Simulation summary

crystal, symmetry, system, theory, remark, result
non-crystalline In–Ga–Zn oxide with [In]:[Ga]:[Zn] = 3:1:1, -, "O atom (bonded to 4 In; 3.67 Å from the defect) at an O vacancy holding one H (charge +1; as H on metal; the missing O was bonded to 2 In, 1 Ga and 1 Zn; nearest metals Ga at 1.9 Å, In at 2.4 Å, In at 2.5 Å, Zn at 2.6 Å and In at 3.4 Å)", HSE06 on r2SCAN geometries, such values missed their lab check; a learned potential made the glass, ¹⁷O quadrupolar coupling constant C_Q -3.15 MHz
non-crystalline In–Ga–Zn oxide with [In]:[Ga]:[Zn] = 1:3:2, -, "In atom (with a share of the trapped electrons; neighbours O at 2.23, 2.36 and 2.37 Å; nearest metal Ga at 3.01 Å; 3.85 Å from the defect) at interstitial H (charge -1; as a hydroxyl; nearest metals Ga at 2.4 Å, Ga at 2.5 Å, Ga at 2.5 Å, Ga at 2.7 Å and In at 3.3 Å)", r2SCAN, "not checked against measurements; a learned potential made the glass; it may ionize in a larger cell; metals trap two of the electrons, and in HSE06 such forms are almost never as stable as charge +1; without the cell's charged background, about 0.2 eV higher per unit of positive charge; with the core hole its sign may differ", initial-state contribution to the In 1s binding energy shift from the average over In atoms in the defect-free film -0.03 eV; initial-state ΔBE(In 1s) vs. the same atom without the defect -0.66 eV
wurtzite zinc monoxide, -, "substitutional molybdenum on the zinc site, charge state +4, free-carrier scattering neglected, defect concentration 1 × 10²⁰ cm⁻³", PBEsol (partly with r2SCAN force constants) + T-matrix and Boltzmann transport, "the same calculation in r2SCAN missed its lab check on dopants that give free carriers; the change in the bonds probably reaches beyond the atoms calculated; rough, as a distortion around the defect is nearly unstable", ⟨τph-def⁻¹⟩ at 1.5 THz (mass difference only) 0.29 ns⁻¹; ⟨τph-def⁻¹⟩ at 2 THz (mass difference only) 1.4 ns⁻¹; ⟨τph-def⁻¹⟩ at 3 THz (mass difference only) 11 ns⁻¹; ⟨τph-def⁻¹⟩ at 4 THz (mass difference only) 8.2 ns⁻¹
tantalum monophosphide, I41md, "freestanding (001) thin film (t = 2.28 nm), 16 atomic layers thick, inequivalent surfaces, Ta termination on top", RPBE on rescaled r2SCAN geometries, functionals differ widely on its moments, max. site magnetic moment 0.48 μ_B; minimum local magnetic moment (negative if antiparallel to the largest) -0.02 μ_B; summed site magnetic moments Σm_i per 16-atom cell 0.48 μ_B
the gas-phase protolysis SiH(CH3)3 + HCl → SiCl(CH3)3 + H2, -, -, PBE0-D3(BJ)//ωB97X-D3(BJ), -, ΔrH(298 K) -101.6 kJ mol⁻¹
Si(110) covered with hydrogen except at the reacting site, -, "band of the bend of SiH bonded to three Si (mixed with the bend of SiH bonded to Ge and two Si; one mode per cell) at the reacting site before the step SiH2Cl2(g) → SiHCl2* + H* (at two bonded surface atoms (bare Ge and bare Ge)), simulation cell of 1.3 nm²", rev-vdW-DF2, not checked against measurements, out-of-plane IR intensity per cell 0.0 km/mol
(2×2) phase of fcc-site O on Ir(111) at 1/4 ML coverage, -, "Si atom (in H4NSi3; bonded to H and N, and to O and Ir of the surface) of reacted trisilylamine (split into H4NSi3 (on Ir and O) and 5 × H (on Ir)), adsorbed at an areal density of 0.98/nm²", PBEsol ΔSCF on r2SCAN+rVV10 geometries, "its lab check passed, but had no case like this; other products may be lower", Si 2p3/2 core-level binding energy relative to EF (calibrated against one experimental peak) 100.39 eV
V_N near the SiO2/Si3N4 interface, -, "z = 0.3 Å into a-Si3N4 (z = 0 at interface 2), bonding neighbors: 3 Si", HISS, one site in one model; shallow levels aren't counted, stable charge state at the a-Si3N4 VBM 1 e; stable charge state at the CBM of amorphous Si3N4 -1 e
"CHCCH(ads) → CHC(ads) + CH(ads) on PtSi(011) with Si termination, axes b < a < c", -, -, harmonic transition-state theory on optB88-vdW//rev-vdW-DF2, the same calculation in rev-vdW-DF2 missed its lab check on barriers; the surface itself rearranges, base-10 logarithm of the per-site reverse rate constant in s⁻¹ at 300 °C and unit coverages 1.2
wet-etch step in which aqueous HF2⁻ breaks the Si-Ge bond of the SiGe cluster model SiH(GeH3)(SiH3)-GeH3, -, "3 added explicit waters, c(etchant) = 1 mol/L, along the associative path", r2SCAN-D4/SMD//B3LYP-D4, this method missed its lab check, "free energy of the pre-reaction complex with respect to the isolated reactants at 25 °C 31.3 kJ mol⁻¹; G_rel of the 1st TS (forming Si–F bond, 25 °C, zero at separated reactants) 60.4 kJ mol⁻¹; Gibbs free energy of the first intermediate (adduct) relative to the separated reactants at 25 °C 55.9 kJ mol⁻¹; Gibbs energy of the 2nd intermediate with respect to the infinitely separated reactants at 25 °C (bond ruptured, new group attached to the centre) 87.6 kJ mol⁻¹; Gibbs free energy of TS3 (2 H transfers) relative to the separated reactants at 25 °C 92.5 kJ mol⁻¹; relative Gibbs energy of the post-reaction complex (25 °C, separated reactants as zero) -20.3 kJ mol⁻¹"
"Si dangling bond (backed by one Ge, one O and one Si) near the interface of HfO2/SiO2 on Si0.75Ge0.25(001) strained to Si", -, "0.6 Å into the Si0.75Ge0.25 from interface 1, the upper (001) face of Si0.75Ge0.25 against SiO2, total charge 0, reaction: among the atoms of Si-Cl + H2O, a step that breaks Si-Cl and O-H and forms Si-O, Hf-Cl and O-H", RPBE, one path at one site in one model; not checked against measurements, ΔE = E_final − E_initial -2.06 eV
"HCN(ads) → CH(ads) + N(ads) on C54-TiSi2(131) (Si/Ti termination, a < b < c)", -, -, r2SCAN+rVV10//rev-vdW-DF2, the same calculation in rev-vdW-DF2 missed its lab check, "apparent activation barrier, referenced to the gas-phase reactant -1.65 eV"
the gas-phase ion-pair formation e⁻ + Ga(OH)2 → Ga(OH)⁺ + OH⁻ + e⁻, -, -, r2SCAN-D4//ωB97X-D3(BJ), not checked against measurements, 0 K thermochemical limit for the reaction 10.16 eV
pseudomorphic Co_2ML/Cu(111) surface, -, -, PBEsol, the added element's arrangement is assumed, d-band center of surface-layer Co relative to the Fermi level -1.36 eV
rutile tin(IV) oxide, P42/mnm, "substitutional zirconium on the tin site, Δμi = 0 for all elements, relative to the elemental phases", rev-vdW-DF2 with HSE06 band edges, not checked against measurements, "defect formation energy E^f for a mid-gap Fermi level -5.01 eV; energetically most favorable charge state, Fermi level halfway between VBM and CBM 0.00 e"
"Ti(OH)3–OTi(OH)3 + H2O (aqueous Ti–O cleavage assisted by NH3, TiO2 cluster model)", -, "hydrolysis reaction, 3 additional explicit waters, etchant concentration 1 mol/L", r2SCAN-D4/SMD//B3LYP-D4, "this method missed its lab check; the metal has fewer neighbors than in many solids, so may react far more easily than its film; the metal may hold too few waters; ωB97M-V's barriers on metals are below measured ones; forms with a further bridge, which can be much lower, were left out", "activation free energy at 25 °C (largest rise from the reactants or any earlier minimum) 40.9 kJ mol⁻¹; log10 k (Eyring, per bond, k in s⁻¹, 25 °C, 1 M etchant) 5.6"
Pt at the Cu(111)/β-Si3N4(0001) coincidence interface, -, "1 solute per 0.50 nm², 9:1 surface unit cell match, twist angle 0°, Si3N4 strain -0.3% and -0.3%", RPBE, "the same calculation in r2SCAN missed its lab check; an idealized interface, with no sites tried inside the Si3N4; the conductor would break within itself first; the fracture surfaces are metastable; includes a transfer of charge that parted faces wouldn't have", "Rice-Wang change in cleavage work per impurity atom (negative when embrittling), impurity left on the Si3N4 side of the cleaved interface 1.41 eV"
wurtzite Al0.67Sc0.33N co-doped with Zn (8.33% of cation sites) and Ti (8.33% of cation sites), -, "zero pressure, one Al24Sc16Ti4Zn4N48 SQS, single-domain state", LDA, the same calculation in r2SCAN+rVV10 missed its lab check; functionals disagree widely, "d33,f piezo coefficient of a clamped thin film (c-axis direction) 34.00 pm/V"
the Si-terminated fluorite CoSi2(111) / Si-terminated fluorite NiSi2(111) junction, -, "listed from the bottom up, strained by up to 0.7%, close-packed rows parallel", r2SCAN, an idealized interface, interlayer spacing (between the lower CoSi2 and the upper NiSi2) 1.55 Å; shortest Si-Si distance (between the lower CoSi2 and the upper NiSi2) 2.68 Å; shortest Si-Ni nearest-neighbor distance from the bottom CoSi2 to the top NiSi2 2.40 angstrom; shortest Co-Si nearest-neighbor distance from the bottom CoSi2 to the top NiSi2 2.23 angstrom; shortest Co-Ni nearest-neighbor distance from the bottom CoSi2 to the top NiSi2 3.78 angstrom
gas-phase protolysis Ir(EtCp)(chd) + HCOOH → Ir(HCOO)(chd) + EtCpH, -, "EtCpH: 1-ethylcyclopentadiene, chd: 1,3-cyclohexadiene", PW6B95-D3(BJ)//ωB97X-D3(BJ), the same calculation in ωB97M-V missed its lab check on transition metals' reaction enthalpies, ΔrH(298 K) 124.6 kJ mol⁻¹
am-InGaZnO4 with a surface OH concentration of 6.9 per nm², -, "O atom (in HOZn; bonded to H and Zn, and to Zn of the surface) of the adsorbed product of the step O-ZnEt* + H2O → O-Zn(OH)* + C2H6 (earlier: ZnEt2 binds at O-H and loses Et as C2H6), adsorbed at an areal density of 0.86/nm²", r2SCAN ΔSCF on r2SCAN+rVV10 geometries, "not checked against measurements; one small patch, and a learned potential made the glass; the surface is metastable, as it has a lower form; the product may have lower forms", "O 1s BE shift from O with 2 bonded H neighbors in H2O vapor -3.18 eV; initial-state term of ΔEB(O 1s) relative to O attached to 2 H in H2O gas -0.17 eV; O 1s BE shift due to final-state effects, referenced to O with 2 bonded H neighbors in H2O vapor -3.01 eV"
extra Al atom in organosilicate glass (SiCOH) with one methyl group to three Si, -, "net charge 0, mean of the cells", DD-PBE0 on r2SCAN geometries, not checked against measurements; the glass is a bond-switching model; a lower path may be missing, Em for migration 10 Å away from the lowest-energy site 2.58 eV
heavily Sb-doped Si3Ge (P-4m2) with 0.694% substitution on the Si sublattice (2.5×10²⁰ cm⁻³), -, "ordered alloy, periodic array of neutral dopants, site beside 2 Si and 2 Ge, at the undoped r2SCAN lattice, site symmetry mm2, no spin-orbit coupling", TASK on r2SCAN geometries, "the same calculation in HSE06 missed its lab check; another form is close in energy, and other methods may prefer it", calculated Eg(charged) − Eg(neutral) for the undoped host with as many extra electrons in jellium -0.010 eV
the gas-phase reaction SiMe3(CH2SiMe3) → SiMe3 + CH2SiMe3, -, -, ωB97M-V//PBE0-D3(BJ), -, reaction enthalpy for bond cleavage at 298 K 394.0 kJ mol⁻¹; reaction Gibbs free energy at 298 K and 1 bar 332 kJ mol⁻¹; reaction Gibbs free energy at 500 K and 1 bar 289 kJ mol⁻¹; reaction Gibbs free energy at 700 K and 1 bar 246 kJ mol⁻¹
rutile TiO2 supercell (8 formula units) containing 1 oxygen vacancy and 1 Mg substituting for Ti, -, "lowest-energy arrangement identified, zero stress, space group Cm (No. 8), axes of the ideal rutile cell with a ≤ b", r2SCAN+rVV10, not checked against measurements; undoped rutile TiO2 comes out much too soft; includes local shifts around the defects, average Ti polar off-centering along a 0.000 angstrom; average polar displacement of Ti along b 0.000 angstrom; polar displacement parallel to c averaged over titanium sites 0.090 angstrom; ionic polarization P_ion (nominal charges) 14.5 μC/cm²
amorphous In-Zn oxide (In:Zn = 5:1), -, "H atom (neighbours Zn at 1.82 Å (which has 4 O), In at 2.11 Å (5 O), In at 2.16 Å (5 O), In at 2.38 Å (4 O); nearest O at 2.50 and 2.54 Å) at an O vacancy holding one H (charge 0; as H on metal; the missing O was bonded to 3 In and 1 Zn; nearest metals Zn at 2.1 Å, In at 2.1 Å, In at 2.2 Å, In at 2.4 Å and In at 3.4 Å)", r2SCAN, a learned potential made the glass; it may ionize in a larger cell; this form is never the stable one in HSE06, s contribution to the local spin moment in the PAW sphere 0.007 electrons
the reaction C6H6* + O* → cyclo[CCHCHCHCHCH]* + OH* on Ru(10-11), -, -, r2SCAN+rVV10//rev-vdW-DF2, not checked against measurements, reaction energy at infinite separation of the adsorbed species 0.50 eV
"freestanding (001)-oriented ZrO2 thin film 6 cation layers thick, cut from the ferroelectric orthorhombic Pca2_1 phase", -, "unpassivated film, in-plane lattice biaxially strained by +1.5%, c is the polar axis, surface names follow its pre-relaxation polarization", r2SCAN+rVV10, "not checked against measurements; the film left that phase as it relaxed, and what it became depends on the search", "(E_slab − N·E_bulk)/(2A), with E_bulk at the same strain as the slab 1.783 J/m²; energy difference ΔE relative to the undeformed monoclinic (P21/c) bulk crystal 565.1 meV per cation; E_vac(P+ face) − E_vac(P− face) -0.01 eV"
CuAl2, I4/mcm, "W migration by the vacancy mechanism, on Al's site, paired with a vacancy of Al", RPBE on r2SCAN geometries, not checked against measurements, "vacancy–solute binding energy, positive for attraction 0.23 eV"
lone molybdenum adatom on otherwise adsorbate-free β-Mo2N(001), -, -, RPBE, "the same calculation in r2SCAN+rVV10 missed its lab check on metal adatoms; the adatom is metastable, as it's lower once it enters or rearranges the surface", adsorption energy relative to the free atom (negative = bound) -3.282 eV
alpha-aluminum trifluoride, -, titanium interstitial, HSE06, a lower state may be missing; this method missed its lab check on levels, zero-phonon transition energy for electron capture by the q = +3 defect 6.94 eV; reorganization energy for electron capture by the q = +3 defect 1.67 eV; mean energy of the phonons coupled to electron capture by a center of charge +3 69 meV; lower bound on the electron–phonon coupling strength (Huang–Rhys S) for electron capture at defect charge +3 24.3; classical ΔEb for nonradiative electron capture at charge +3 4.17 eV; PL peak position for radiative electron capture by the +3 charge state 5.27 eV
Si-O bond-breaking step in wet etching of SiO2 (modeled by the Si(OH)3-OSi(OH)3 cluster) by liquid water, -, "1 further explicit water, in pure water, associative path", DLPNO-CCSD(T)/CBS//B3LYP-D4 plus ωB97M-V/SMD solvation, this method missed its lab check; the change with temperature is unreliable, "log10 k (Eyring, per bond, k in s⁻¹, 80 °C, pure water) -6.0; log10 k (Eyring, per bond, k in s⁻¹, 160 °C, pure water) -4.3"